Task: estimate the MACE-MPA-0 (machine-learned potential) result for PtCo3Si4 [Amm2] (+1.5% biaxial strain in the (010) plane).
Answer: ΔE vs. the undeformed cell 3.232 meV atom⁻¹ and mean in-plane normal stress in the tension-positive convention 2.895 GPa

Q: What does PBEsol give for KEuHfCrO6 [F-43m]?
A: The maximum local spin moment is 6.468 μ_B.

Task: estimate the AM05 result for hafnium silicate [Ima2] (-0.5% [100] uniaxial strain) (remark: doubtful).
Answer: hole conductivity effective mass (directional harmonic mean) 2.027 mₑ

Task: estimate the PBEsol result for Al2Cu [P-3m1] (+1.5% biaxial strain in the (11-20) plane).
Answer: length of lattice vector a 2.865 Å, c-axis length 6.255 Å, crystallographic density D_x 4.453 g/cm³, mean nearest-neighbor separation 2.564 Å, shortest Cu–X distance (X in the first shell) 2.564 Å and distance from Cu to its farthest first-shell neighbor 2.865 Å
In experiments on unstrained Al2Cu (θ, tetragonal, I4/mcm), the density is 4.34 g/cm³.

Q: What does PBE give for MoCoZn2 [P4/mmm]?
A: The magnetic moment per atom is 0.4 μB/atom.

Task: estimate the GW (G0W0 from PBE) result for Ga2AlBN4 [Pm] (-2% isotropic strain within the (001) plane).
Answer: calculated E_gap 3.5 eV

Q: What does r²SCAN give for Lu4Ti3O12 [R-3] (-3% biaxial (0001) strain at constant perpendicular cell length)?
A: The calculated E_gap is 3.6 eV.

Task: estimate the optB88-vdW result for HfSnTe4 [P-3m1].
Answer: cell volume per atom 33 Å³ per atom